DFT results

We ran HSE06 on FePt3Cu4 (P-1, #2) and found that its net magnetization is 0.43 μB per atom.

We ran PET-OMAD-S (machine-learned potential) on Ba3Pd3GaSi2Ge6 (Fmm2, #42) and found that its E_form is -0.60 eV/atom.

When Ni6CoPt (P-6m2, #187) is calculated with LDA (remark: doubtful: it includes the strain energy of another functional's geometry), the alloy formation enthalpy from the P63/mmc parent compounds Ni3Pt and Ni3Co is 12.7 meV per atom.

We ran vdW-DF3-opt2 on Pt4AuCu(110) (P4/mmm, #123) (film 3.9 angstroms in thickness) and found that its workfunction is 5.86 eV.

When the (11-20) surface of Au2AgZn (R-3m) (13.1 Å film) is calculated with r2SCAN, the workfunction is 4.50 eV.

We ran r2SCAN on In substituting for Pd (site 1 of 2) in D022 TaPd3 (I4/mmm) (1 in 27) and found that its D(E) averaged from about 0.4 eV below to about 0.4 eV above EF is 0.386 states/eV per atom.

When a substitutional Sb impurity at the Te site (SbTe) in W2Se3Te (Pmm2, #25) (sublattice concentration 1/4) is calculated with r²SCAN+rVV10, the energy of substitution is 1.37 eV.

We ran PBEsol on a neutral Si vacancy (VSi) (site 7 of 11) in Ge5Si11 (P3m1, #156) (silicon-rich, 64 atoms/cell) (remark: doubtful: the cell, or its vacuum, may be too small for this result) and found that its E_form is 2.63 eV.

When the (10-10) surface of HfCu2Al (P63/mmc) (7.2 Å film) is calculated with r2SCAN, the D(E) averaged from about 0.2 eV below to about 0.2 eV above EF is 0.480 states/eV per atom.

When Ti2SiGe3 (Pm, #6) is calculated with SG4, the alloy formation enthalpy from the Cmcm parent compounds TiSi2 and TiGe2 is 6.053 meV per atom.

We ran PET-OMat-S+D3(BJ) (machine-learned potential) on Sc2In2GaN5 (R3m, #160) and found that its B0 is 191 GPa.

When Cd2ZnSeTe2 (Cm, #8) is calculated with LDA, the electron band mass is 0.05 m0.

We ran PET-OMat-S (machine-learned potential) on the (11-20) surface of MgCd3STe3 (R3m) (8.9 Å film) and found that its surface formation energy is 0.20 J/m2.

We ran PBEsol0 on Zn4Si3GeO12 (Cm, #8) (remark: doubtful: it includes the strain energy of another functional's geometry) and found that its alloy formation enthalpy from the Ibam parent compounds ZnSiO3 and ZnGeO3 is 5.601 meV per atom.

When a neutral H interstitial in Ca6MoO8 (Fm-3m) (30-atom cell) is calculated with GAM, the D(E) averaged from about 0.4 eV below to about 0.4 eV above EF is 0.186 states/eV per atom, the spin polarization near the Fermi level is 100 %, the M_tot per cell is 5 μB and the maximum spin magnetic moment on a single atom is 2.184 μB.

When CuGe2P3(010) (Imm2, #44) (film 11.3 angstroms in thickness) is calculated with HSE06 (remark: doubtful: it includes the strain energy of another functional's geometry), the surface formation energy is 0.93 J/m2.

When YMnFeSi2(100) (I-4m2, #119) (film 7.7 angstroms in thickness) is calculated with LDA (remark: doubtful: it includes the strain energy of another functional's geometry), the surface formation energy is 2.55 J/m2.

When Pd2Au6Al (C2/m, #12) is calculated with r2SCAN, the D(E) averaged from about 0.2 eV below to about 0.2 eV above EF is 0.297 states/eV per atom.

When Na3Sr3P2Sb (P-62m, #189) is calculated with HSE06, the E_form is -0.88 eV/atom.

When a neutral O vacancy (VO) (site 2 of 5) in Tl2Se2O5 (P1, #1) (supercell of 27 atoms) is calculated with PBEsol, the calculated widest DOS gap near the Fermi level EF is 1.954 eV and the calculated energy of the lowest unoccupied state relative to the highest occupied state is 1.954 eV.

When a substitutional Sb impurity at the Cu site (SbCu) in Cu2SiS3 (Cmc21, #36) (sublattice concentration 1/12) is calculated with r²SCAN+rVV10, the energy of substitution is 3.09 eV.

When MnFe2Pt8 (C2/m) is calculated with MACE-MPA-0 (machine-learned potential), the mean atomic volume is 15.0 Å³ per atom.

We ran PBEsol on In3AlP2As2 (Fmm2) and found that its Voigt–Reuss–Hill shear modulus is 32.25 GPa, its isotropic Young's modulus in the Voigt–Reuss–Hill (VRH) scheme is 83.08 GPa, its polycrystalline Poisson's ratio ν (Hill average) is 0.288, its empirical-model Hv is 4.870 GPa, its polycrystalline longitudinal elastic wave velocity vl is 4.762 km s⁻¹ and its polycrystalline transverse sound velocity is 2.598 km s⁻¹.

When BeSnSb2(110) (I-42d, #122) (film 19.2 angstroms in thickness) is calculated with v2-sregTM, the ionization potential is 4.63 eV.